amorphous InGaZnO4 quenched at 3 K/ps, O atom (bonded to 1 In, 1 Ga and 2 Zn; 2.82 Å from the defect) (the lower in coupling of 2 such) at an O vacancy holding one H (charge -1; as H on metal; the missing O was bonded to 1 In, 1 Ga and 2 Zn; nearest metals Ga at 1.2 Å, Ga at 1.7 Å, Ga at 2.8 Å, Zn at 3.0 Å and In at 3.3 Å) by r²SCAN (remark: such values missed their lab check; a learned potential made the glass; it may ionize in a larger cell; metals trap two of the electrons, and in HSE06 such forms are almost never as stable as charge +1; the sign means little, as η is near 1) → ¹⁷O quadrupole coupling constant (C_Q) -1.35 MHz, quadrupolar asymmetry parameter η_Q 1